DFT results

Task: estimate the r2SCAN ΔSCF result for Al(Sn)-Ta(Sn) in tetragonal rutile SnO2 (charge 0, atom: O with 1 Ta at 1.95 Å, 1 Al at 2.08 Å and 1 Sn at 2.10 Å, 1.9 Å from the defect) (remark: such values missed their lab check).
Answer: core-level O 1s binding-energy shift (relative to the perfect crystal) 0.05 eV, initial-state part of the O 1s shift (relative to the perfect crystal) 0.13 eV and final-state (screening) part of the O 1s shift (relative to the perfect crystal) -0.08 eV

Q: What does PBEsol ΔSCF on HSE06 geometries give for an O atom (bonded to 3 Zr at 2.05 to 2.17 Å; 2.3 Å from the defect's centre; 0.8 Å into the amorphous ZrO2 from the interface) at interstitial H (charge -1; 0.1 Å into the amorphous Al2O3 from the interface) in a stack of amorphous ZrO2 film on amorphous Al2O3 (remark: atoms' shifts narrowly missed their lab check; one small model of the interface)?
A: The core-level O 1s binding-energy shift (relative to the mean line inside the amorphous ZrO2 without the defect) is -0.11 eV, the initial-state part of the O 1s shift (relative to the mean line inside the amorphous ZrO2 without the defect) is -0.18 eV and the final-state (screening) part of the O 1s shift (relative to the mean line inside the amorphous ZrO2 without the defect) is 0.07 eV.

Task: estimate the HSE06 ΔSCF on r2SCAN+rVV10 geometries result for an O atom (bonded to C) of intact adsorbed CO on bare Si(100) slab with p(2×2) dimer buckling (0.85 nm⁻² coverage) (remark: not checked against measurements; less sure, as electrons probably drifted into a level that the hole pulls down).
Answer: core-level O 1s binding-energy shift (relative to O bonded to C in gaseous CO) -3.85 eV

Q: What does r2SCAN ΔSCF on HSE06 geometries give for an O atom (bonded to 1 Si at 1.69 Å and 2 Hf at 2.12 Å; 2.8 Å from the defect's centre; 0.1 Å into the monoclinic HfO2 from the interface) at interstitial H (charge -1; 2.3 Å into the amorphous SiO2 from the interface) in a stack of layer of (001)-oriented m-HfO2 with an amorphous SiO2 underlayer (remark: atoms' shifts narrowly missed their lab check; one small model of the interface; includes a wider rearrangement of the stack; atoms move off their sites)?
A: The core-level O 1s binding-energy shift (relative to the same atom without the defect) is 1.36 eV.

Task: estimate the HSE06 ΔSCF result for an O atom (bonded to 4 Hf at 2.06 to 2.37 Å; 4.2 Å into the amorphous HfO2 from the interface) in a stack of amorphous HfO2 film on amorphous Al2O3 (remark: atoms' shifts narrowly missed their lab check; one small model of the interface).
Answer: core-level O 1s binding-energy shift (relative to the mean line inside the amorphous HfO2) 0.47 eV

Q: What does r2SCAN ΔSCF give for an O atom (of a hydroxyl; neighbours Zn at 2.07 Å (which has 4 O), In at 2.22 Å (6 O), In at 2.29 Å (6 O); H at 0.975 Å; 0.97 Å from the defect) at interstitial H (charge -1; as a hydroxyl; nearest metals Zn at 2.3 Å, Zn at 2.5 Å, In at 2.6 Å, In at 2.6 Å and Ga at 3.0 Å) in amorphous InGaZnO4 (cooled at 3 K/ps) (remark: a learned potential made the glass; it may ionize in a larger cell; metals trap two of the electrons, and in HSE06 such forms are almost never as stable as charge +1; without the cell's charged background, about 0.2 eV higher per unit of positive charge)?
A: The core-level O 1s binding-energy shift (relative to its element's mean in the defect-free film) is 1.93 eV.

Q: What does PBEsol ΔSCF on r2SCAN geometries give for Sn on Si's site next to interstitial F in alpha-quartz SiO2 in P3221 (charge -1, atom: O with 1 Si at 1.59 Å and 1 Sn at 1.96 Å, 2.0 Å from the defect) (remark: such values missed their lab check)?
A: The core-level O 1s binding-energy shift (relative to the perfect crystal) is -2.18 eV.

Task: estimate the r2SCAN ΔSCF result for O(N)-Va(N) in β-Si3N4 in P6_3/m (charge 0, on the N site with 3 Si at 1.73 Å and the N site with 3 Si at 1.73 to 1.74 Å, atom: O with 2 Si at 1.65 Å, part of the defect) (remark: such values missed their lab check).
Answer: core-level O 1s binding-energy shift (relative to O on N's site at charge +1) -1.90 eV, initial-state part of the O 1s shift (relative to O on N's site at charge +1) -2.06 eV and final-state (screening) part of the O 1s shift (relative to O on N's site at charge +1) 0.16 eV

Q: What does HSE06 ΔSCF on r2SCAN geometries give for an O atom (neighbours Ga at 1.82 Å (which has 4 O), In at 2.19 Å (6 O), In at 2.31 Å (6 O), In at 2.41 Å (6 O)) in amorphous In-Ga-O with In:Ga = 3:1 (sample 3, generated by quenching, no defect introduced) (remark: not checked against measurements; a learned potential made the glass)?
A: The core-level O 1s binding-energy shift (relative to its element's mean in the defect-free film) is 0.48 eV.

Task: estimate the HSE06 ΔSCF on HSE06+D3(BJ) geometries result for an O atom (bonded to 1 O at 1.44 Å and 1 Hf at 2.02 Å with an angle of 107°; 0.0 Å from the defect's centre; 2.4 Å into the amorphous HfO2 from the interface) at an O dangling bond (backed by one Hf) (charge +1; 2.4 Å into the amorphous HfO2 from the interface) in a stack of amorphous HfO2 on monolayer MoS2 (remark: atoms' shifts narrowly missed their lab check; one small model of the interface; atoms move off their sites).
Answer: core-level O 1s binding-energy shift (relative to the mean line inside the amorphous HfO2 without the defect) 1.84 eV

Q: What does PBEsol ΔSCF on r2SCAN geometries give for Ga(Al)-H(i) in α-Al2O3 in R-3c (charge -1, atom: O with 3 Al at 1.83 to 1.94 Å and 1 Ga at 1.95 Å, 2.0 Å from the defect) (remark: such values missed their lab check)?
A: The core-level O 1s binding-energy shift (relative to the perfect crystal) is -0.78 eV.

Q: What does PBEsol ΔSCF on r2SCAN geometries give for F on O's site in hexagonal La2O3 in P-3m1 (charge +1, on the O site with 6 La at 2.73 Å, atom: O with 4 La at 2.31 to 2.46 Å, 5.1 Å from the defect) (remark: such values missed their lab check)?
A: The core-level O 1s binding-energy shift (relative to the same site in the perfect crystal) is 0.20 eV and the core-level O 1s binding-energy shift (relative to the mean over O's sites in the perfect crystal) is 0.33 eV.

Task: estimate the RPBE ΔSCF on r2SCAN+rVV10 geometries result for an O atom (in C8H10O2Ru; bonded to C; one of 2 alike) of the adsorbed product of the step Ru(dmbd)(CO)3 → Ru(dmbd)(CO)2* + CO* (dmbd = 2,3-dimethylbutadiene) on clean Rh(111) surface (1.01 nm⁻² coverage) (remark: not checked against measurements; the product may have lower forms).
Answer: core-level O 1s binding-energy shift (relative to O bonded to C in gaseous Ru(dmbd)(CO)3, after adding the adsorbate-free surface's work function) -3.10 eV

Task: estimate the HSE06 ΔSCF result for an O atom (bonded to 4 La at 2.35 to 2.65 Å; 5.6 Å into the amorphous La2O3 from the interface) in a stack of amorphous La2O3 film on amorphous SiO2 (remark: atoms' shifts narrowly missed their lab check; one small model of the interface).
Answer: core-level O 1s binding-energy shift (relative to the mean line inside the amorphous La2O3) -0.01 eV

Task: estimate the HSE06 ΔSCF result for an O atom (bonded to 3 Al at 1.78 to 1.86 Å; 5.3 Å from the defect's centre; 3.4 Å into the amorphous Al2O3 from the interface at the Ga face (0001) of Al0.25Ga0.75N) at an O vacancy (charge 0; 4.8 Å into the amorphous Al2O3 from the interface at the Ga face (0001) of Al0.25Ga0.75N) in a stack of Al2O3/Al0.25Ga0.75N(0001) (remark: atoms' shifts narrowly missed their lab check; one small model of the interface; the glass has partly ordered; atoms move off their sites).
Answer: core-level O 1s binding-energy shift (relative to the mean line inside the amorphous Al2O3 without the defect) -0.12 eV

Q: What does HSE06 ΔSCF on r2SCAN geometries give for the point defect Nb(Zr) in baddeleyite (ZrO2) (charge +1, atom: O with 1 Nb at 1.92 Å and 2 Zr at 2.16 to 2.24 Å, 1.9 Å from the defect) (remark: such values missed their lab check)?
A: The core-level O 1s binding-energy shift (relative to the same site in the perfect crystal) is 0.69 eV and the core-level O 1s binding-energy shift (relative to the mean over O's sites in the perfect crystal) is 0.44 eV.

Q: What does HSE06 ΔSCF on r2SCAN geometries give for an O atom (neighbours Zn at 1.96 Å (which has 4 O), In at 2.12 Å (5 O), In at 2.13 Å (5 O), In at 2.23 Å (5 O); 3.53 Å from the defect) at an O vacancy (charge +2; the missing O was bonded to 4 In; nearest metals In at 1.8 Å, In at 2.3 Å, In at 2.7 Å, In at 2.7 Å and In at 3.4 Å) in amorphous In-Zn oxide (In:Zn = 1:1) (remark: not checked against measurements; a learned potential made the glass; the structure isn't a minimum in HSE06; includes a lasting rearrangement of the glass; without the cell's charged background, about 0.2 eV higher per unit of positive charge)?
A: The core-level O 1s binding-energy shift (relative to its element's mean in the defect-free film) is 0.43 eV.

Q: What does PBEsol ΔSCF on HSE06 geometries give for an O atom (bonded to 3 Al at 1.77 to 1.93 Å; 3.1 Å from the defect's centre; 3.2 Å into the amorphous Al2O3 from the interface) at an O vacancy with added F (charge +1; 0.9 Å into the amorphous Al2O3 from the interface) in a stack of a-Al2O3/β-Ga2O3(-201) (remark: atoms' shifts narrowly missed their lab check; one small model of the interface; the glass has partly ordered; includes this model's interface dipole)?
A: The core-level O 1s binding-energy shift (relative to the mean line inside the β-Ga2O3 without the defect) is 0.55 eV, the initial-state part of the O 1s shift (relative to the mean line inside the β-Ga2O3 without the defect) is -0.28 eV and the final-state (screening) part of the O 1s shift (relative to the mean line inside the β-Ga2O3 without the defect) is 0.83 eV.

Q: What does PBEsol ΔSCF on r2SCAN+rVV10 geometries give for an O atom (bonded to C and Si, and to Al of the surface) of intact adsorbed SiMe3(OMe) on bare NiAl(110) surface (1.08 nm⁻² coverage) (remark: not checked against measurements; the hole is probably overscreened in this small cell)?
A: The core-level O 1s binding-energy shift (relative to O bonded to C and Si in gaseous SiMe3(OMe), after adding the adsorbate-free surface's work function) is 0.30 eV.

Q: What does LAK ΔSCF on r2SCAN geometries give for an O atom (bonded to 2 Ti at 2.05 to 2.14 Å and 2 Hf at 2.17 to 2.18 Å; 2.1 Å into the monoclinic HfO2(010) from the electrode's outer plane) in a stack of metal-insulator-metal stack of monoclinic (010) HfO2 with (001) TiN electrodes and an additional oxygen dose of 7.5 × 10¹⁴ atoms/cm² (remark: atoms' shifts narrowly missed their lab check; one small model of the interface; the shift's zero is unsure by a few tenths of an eV)?
A: The core-level O 1s binding-energy shift (relative to the mean line 3 to 5.5 Å from the metal in the monoclinic HfO2(010)) is -0.93 eV.

Q: What does r2SCAN ΔSCF give for the O atom (of those within 4 Å) whose 1s level changes most at an O vacancy holding one H (charge -1; with two electrons trapped on metals) in amorphous In-Ga-O with In:Ga = 1:5 (remark: not checked against measurements; a learned potential made the glass; without the cell's charged background, about 0.2 eV higher per unit of positive charge; some sites include a lasting rearrangement of the glass; most sites are probably less stable than at charge +1)?
A: The core-level O 1s binding-energy shift (relative to its element's mean in the defect-free film, mean over 6 sites) is -0.46 eV, the core-level O 1s binding-energy shift (relative to its element's mean in the defect-free film, lowest of 6 sites) is -0.90 eV and the core-level O 1s binding-energy shift (relative to its element's mean in the defect-free film, highest of 6 sites) is 0.14 eV.

Q: What does r2SCAN ΔSCF give for an O atom (neighbours Ga at 1.86 Å (which has 5 O), Ga at 1.88 Å (4 O), Zn at 2.13 Å (5 O)) in a-In–Ga–Zn–O with cation ratio In:Ga:Zn = 2:2:1 (sample 2, generated by quenching, no defect introduced) (remark: not checked against measurements; a learned potential made the glass)?
A: The core-level O 1s binding-energy shift (relative to its element's mean in the defect-free film) is -0.60 eV.

Q: What does RPBE ΔSCF on r2SCAN+rVV10 geometries give for an O atom (bonded to C, and to Ti of the surface; O-C 1.23 Å, O-surface Ti 2.11 Å) of intact adsorbed Mo(CO)6 on bare TiN(100) surface (0.86 nm⁻² coverage) (remark: not checked against measurements)?
A: The core-level O 1s binding-energy shift (relative to O bonded to C in gaseous hexacarbonylmolybdenum, after adding the adsorbate-free surface's work function) is -5.24 eV.

Q: What does r2SCAN ΔSCF give for an O atom (bonded to 2 Hf at 1.97 Å with an angle of 157°; 3.2 Å from the defect's centre; 4.5 Å into the amorphous HfO2 from the electrode's outer plane) at Al on Hf's site (2.4 Å into the amorphous HfO2 from the electrode's outer plane) in a stack of junction of amorphous HfO2 and amorphous SiO2 between TiN(001) slabs with its oxygen content raised by 1.7 atoms per square nanometer (remark: atoms' shifts narrowly missed their lab check; one small model of the interface; includes a wider rearrangement of the stack; the shift's zero is unsure by a few tenths of an eV)?
A: The core-level O 1s binding-energy shift (relative to the mean line 3 to 5.5 Å from the metal in the amorphous HfO2 without the defect) is -1.14 eV.